Computed values

| compound | symmetry | case | measured | method | remark | result |
|---|---|---|---|---|---|---|
| rock salt NaH | - | - | density = 1.36 g/cm³ (rock-salt) | r²SCANh | - | calculated E<sub>g</sub> (direct) 5.93 eV; crystallographic density D<sub>x</sub> 1.45 g/cm^3; E<sub>compound</sub> − E<sub>competing</sub> phases -293 meV per atom |
| stannite-type Cu<sub>2</sub>HgSiTe<sub>4</sub> | - | - | - | r²SCAN+rVV10 | - | E<sub>form</sub> -0.13 eV/atom |
| KSbB2O6 | Cc | - | - | r²SCAN | - | magnetic moment 0.00 μB per atom |
| KCaBO<sub>3</sub> | C2/c | - | - | HSE06 | - | calculated E<sub>g</sub> (direct) 5.24 eV |
| Co<sub>4</sub>Pt | I4/m | - | - | r²SCAN | - | crystallographic density D<sub>x</sub> 12.05 g/cm^3; E<sub>compound</sub> − E<sub>competing</sub> phases 58 meV per atom; energy of cohesion 4.95 eV/atom; electronic density of states at the Fermi level N(E<sub>F</sub>) 0.92 per eV per atom |
| TlCr3O8 | C2/m | - | - | r²SCAN+U | - | calculated energy gap 1.89 eV |
| KSnO<sub>2</sub> | P-1 | - | - | HSE06 | - | calculated E<sub>g</sub> (direct) 3.82 eV |
| Pt<sub>5</sub>ZnGa<sub>2</sub> | Cmmm | - | - | r²SCAN | - | volume 14.7 Å3/atom |
| Ni2HfSi | P63/mmc | - | - | r²SCAN | the magnetic order is undecided | magnetic moment 0.04 μB per atom |
| Rb<sub>3</sub>Hg<sub>4</sub>Bi<sub>2</sub> | C2/m | - | - | PBEsol | - | DOS asymmetry about the Fermi level (excess of states just below over just above) -21.5 %; density of states on the low-DOS side of the Fermi energy 0.10 per eV per atom |
| Rh<sub>3</sub>Ge | I4/mcm | - | - | r²SCAN | - | shear modulus of elasticity 79 GPa; Young modulus 214 GPa |
| Pt<sub>5</sub>InSi (111) | P4/mmm | - | - | PBEsol | - | surface formation energy 1.82 J m⁻² |
| TbCrSe<sub>3</sub> | Pnma | - | - | r²SCAN+rVV10 | 4f moments left out | maximum magnetic moment on an individual atom 2.85 μ_B; magnetisation μ<sub>0M</sub> 0.00 T; energy gain of the FM state over the most stable alternative spin configuration -26 meV per magnetic atom |
| scheelite-type BaWO<sub>4</sub> (101) | I4<sub>1</sub>/a | - | - | r²SCAN | - | surface formation energy 0.55 J m⁻² |
| Y3C2 | P-3m1 | - | - | optB86b-vdW | - | volume 20.5 Å3/atom |
| CrFe3As4 | Pm | - | - | r²SCAN | - | maximum magnetic moment on an individual atom 2.58 μ_B; magnetisation μ<sub>0M</sub> 0.00 T; absolute DOS spin polarization at E<sub>F</sub> 0.00 %; energy gain of the FM state over the most stable alternative spin configuration -41 meV per magnetic atom |
| NaLiCdO2 | P3m1 | - | - | r²SCAN | - | crystallographic density D<sub>x</sub> 4.69 g/cm^3; E<sub>compound</sub> − E<sub>competing</sub> phases 54 meV per atom; energy of cohesion 3.35 eV/atom |
| Zn3MnFe8O16 | P-4m2 | - | - | r²SCAN+U | - | shear modulus of elasticity 72 GPa; Young modulus 192 GPa |
| TlSeS (100) | C2/c | - | - | r²SCAN+rVV10 | - | valence band maximum below the vacuum level 4.96 eV |
| Mn<sub>3</sub>Si<sub>2</sub>Se<sub>6</sub> (10-12) | P-31c | - | - | r²SCAN | - | surface formation energy 0.42 J m⁻² |
| Zn<sub>5</sub>Se<sub>4</sub>S | I-4 | - | - | r²SCAN+rVV10 | - | incompressibility 70 GPa |
| SrCd<sub>2</sub>As<sub>2</sub> | P-3m1 | - | - | AFQMC on cohesion (with the RPA's size correction) | - | AFQMC cohesive energy 2.62 eV/atom; ratio of the correlation contribution to the total cohesive energy 48 % |
| KAg<sub>2</sub>Cl<sub>3</sub> | Immm | - | - | a learned potential, at 300 K with vibrations, on a structure that the potential relaxed and DFT didn't | - | V(300 K) from an ML potential including phonons 25.55 Å3/atom |
| Ti<sub>4</sub>Ni<sub>2</sub>As<sub>3</sub> (131) | Amm2 | without spin polarization | - | r²SCAN | - | surface formation energy 1.51 J m⁻² |
| juangodoyite Na2Cu(CO3)2 | P21/c | - | density = 2.984 g/cm³ (juangodoyite, powder, calculated from X-ray cell) | r²SCAN+U | - | crystallographic density D<sub>x</sub> 3.01 g/cm^3; E<sub>compound</sub> − E<sub>competing</sub> phases -28 meV per atom |
| BaCaPb | Pnma | - | - | rev-vdW-DF2 | - | crystallographic density D<sub>x</sub> 5.59 g/cm^3; E<sub>compound</sub> − E<sub>competing</sub> phases -44 meV per atom |
| LiB<sub>6</sub>C | Amm2 | - | - | derived from diffusion Monte Carlo on cohesion (with LDA's fixed nodes) and from the RPA on formation and cohesion (on r²SCAN's orbitals) | - | RPA underestimation of the cohesive energy 0.40 eV/atom |
| SrGeTeO<sub>6</sub> | P312 | - | - | Slack's formula on r²SCAN's elastic constants | - | lattice thermal conductivity estimated with the Slack equation at room temperature 7.6 W/m·K |
| K<sub>2</sub>LiAlH<sub>6</sub> (01-12) | R-3m | - | - | r²SCAN | - | surface formation energy 0.35 J m⁻² |
| Mn2ZnGa | I4/mmm | double counting: fixed, bands: r2scan, kelvin: 600 | - | r²SCAN+DMFT at 600 K with a fixed double counting | - | minimum of the magnetic-ion character at the VBM and at the CBM (DMFT, 0 if gapless or if the gap is set by a wide band) 0.00 %; mean persistent Mn moment (DMFT) 2.93 μ_B |
| Sr<sub>3</sub>Ir<sub>4</sub>Pb<sub>13</sub> | Pm-3n | - | - | r²SCAN | - | shear modulus of elasticity 28 GPa; Young modulus 74 GPa |
| MgZnS<sub>2</sub> (001) | P-4m2 | - | - | r²SCAN | - | surface formation energy 0.73 J m⁻² |